Simulation summary

optB88-vdW//r²SCAN+rVV10 predicts that the reaction Ru(dmbd)(CO)3 → RuC9H10O3* (in which the surface's O-H bond parts; Ru(dmbd)(CO)3 = tricarbonyl(2,3-dimethylbutadiene)ruthenium) on OH-terminated monoclinic HfO2(-111) (2.3 terminal and 2.3 bridging OH nm⁻²) (1.31 nm² surface unit cell) (remark: r2SCAN+rVV10 missed its lab check on barriers) has a barrier height measured from the adsorbed state of 0.81 eV and an energy of the transition state with respect to the separated reactants of -0.28 eV.
transition-state theory on rev-vdW-DF2//r²SCAN+rVV10 predicts that the reaction N-H* + Ru(EtCp)2 → N-Ru(EtCp)* + EtCpH (Ru(EtCp)2 = bis(ethylcyclopentadienyl)ruthenium) at a full inhibitor layer of octylphosphonic acid (bound by OctPO3H2 + NH2* → PC8H18O3* + NH3; 4.3 per nm²), less one molecule per cell, on a-Si3N4 with 4.3 NH2/nm² and 4.3 NH/nm² (10 Pa gas pressure, 1.16 nm² cell) (remark: not checked against measurements; from a constrained structure, not a true saddle; its edge-sharing tetrahedra may be unusually reactive; one patch of a glass that a learned potential made; the final products' energy is unknown; the reference layer relaxed to a lower form; the slab has a lower form; with estimated vibrations) has a log10 of the site-normalised net rate (s⁻¹) at 150 °C, parallel reactions not considered of -78.1, a log10 of the site-normalised net rate (s⁻¹) at 250 °C, parallel reactions not considered of -63.4 and a log10 of the site-normalised net rate (s⁻¹) at 350 °C, parallel reactions not considered of -53.4.
transition-state theory on r²SCAN+rVV10 predicts that the reaction RuCp2 → C10H9Ru* + H* (by C-H scission; RuCp2 = bis(cyclopentadienyl)ruthenium) on Ru(0001) surface covered by disordered RuO2 with 3.8 OH/nm² (Ru native-oxide model) (10 Pa gas pressure, 1.57 nm² cell) (remark: this method missed its lab check on sticking probabilities; a higher saddle may lie on the way; a lower path may exist; one patch of a glass that a learned potential made; the product can fall back, so it assumes a further step that takes 1 s; with estimated vibrations) has a log10 of the site-normalised net rate (s⁻¹) at 150 °C, parallel reactions not considered of -8.3, a log10 of the site-normalised net rate (s⁻¹) at 250 °C, parallel reactions not considered of -7.3, a log10 of the site-normalised net rate (s⁻¹) at 350 °C, parallel reactions not considered of -8.1 and a log10 of the site-normalised net rate (s⁻¹) at 450 °C, parallel reactions not considered of -8.8.
transition-state theory on rev-vdW-DF2//r²SCAN+rVV10 gives the reaction [C4H10O3Si]H* + RuO4 → [C4H10O3Si]ORuO2(OH)* at a full inhibitor layer of butyltrihydroxysilane (bound by Si(nBu)(OH)3 → SiC4H11O3* + ½ H2; 5.1 per nm²) on clean Ru(0001) (10 Pa gas pressure, 1.57 nm² cell) (remark: not checked against measurements; the adsorbed precursor is ionized, so this holds only at about one per cell; with estimated vibrations) a log10 k_fwd (k_fwd in s⁻¹, adsorbed reactant) at 250 °C of -1.8.
transition-state theory on optB88-vdW//r²SCAN+rVV10 gives the reaction Hf(OiPr)4 → C12H27HfO4* + H* (by C-H scission, with the H going to the surface's N; Hf(OiPr)4 = tetraisopropoxohafnium) on bare cubic-phase TaN(100) with a distortion (10 Pa gas pressure, 1.54 nm² cell) (remark: r2SCAN+rVV10 missed its lab check on sticking probabilities; a structure isn't fully relaxed; its electronic state is in doubt; the ideal slab's distortion is peculiar to this cell; the product can fall back, so it assumes a further step that takes 1 s; with estimated vibrations) a log10 of the site-normalised net rate (s⁻¹) at 150 °C, parallel reactions not considered of -10.7, a log10 of the site-normalised net rate (s⁻¹) at 250 °C, parallel reactions not considered of -8.8, a log10 of the site-normalised net rate (s⁻¹) at 350 °C, parallel reactions not considered of -7.5 and a log10 of the site-normalised net rate (s⁻¹) at 450 °C, parallel reactions not considered of -6.6.
transition-state theory on rev-vdW-DF2//r²SCAN+rVV10 gives the reaction Ru(chd)(CO)3 → Ru(chd)(CO)2* + CO* (Ru(chd)(CO)3 = tricarbonyl(1,3-cyclohexadiene)ruthenium) at a full inhibitor layer of aniline (bound by aniline → C6H6N* + ½ H2; 5.4 per nm²), less one molecule per cell, on clean Cu(111) (10 Pa gas pressure, 1.48 nm² cell) (remark: not checked against measurements; from a constrained structure, not a true saddle; with estimated vibrations) an Arrhenius parameter Ea for the rate constant from the adsorbed state at 250 °C of 2.98 eV, a log10 k_fwd (k_fwd in s⁻¹, adsorbed reactant) at 250 °C of -16.2 and a log10 of the reactive sticking probability at 250 °C of -30.9.
transition-state theory on optB88-vdW//r²SCAN+rVV10 predicts that the reaction [C2H5O]* + Mo(cht)(CO)3 → [C2H5O]Mo(cht)(CO)2* + CO (Mo(cht)(CO)3 = tricarbonyl(cycloheptatriene)molybdenum) at a full inhibitor layer of ethanol (bound by EtOH → C2H5O* + ½ H2; 6.7 per nm²), less one molecule per cell, on clean W(110) (10 Pa gas pressure, 1.48 nm² cell) (remark: not checked against measurements; a spectator ligand has slipped on or left its metal; from a constrained structure, not a true saddle; other bonds change too; the reference layer relaxed to a lower form; the separated products may be too high; the top is only an upper limit; the top may be a constrained point on the way into the layer; with estimated vibrations) has a log10 of the site-normalised net rate (s⁻¹) at 150 °C, parallel reactions not considered of -21.2, a log10 of the site-normalised net rate (s⁻¹) at 250 °C, parallel reactions not considered of -18.1 and a log10 of the site-normalised net rate (s⁻¹) at 350 °C, parallel reactions not considered of -15.9.
HSE06-D3(BJ)//r²SCAN+rVV10 gives HfCl4 adsorbed on a full inhibitor layer of bis(dimethylamino)dimethylsilane (bound by SiMe2(NMe2)2 + H* → SiC4H12N* + C2H7N; 2.0 per nm²), less one molecule per cell, on amorphous MoO3 with 4.1 OH per nm² (a model of molybdenum's native oxide) (1.46 nm² cell) (remark: not checked against measurements; one patch of a glass that a learned potential made) an energy change on adsorption of the intact molecule (negative if bound) of -1.17 eV.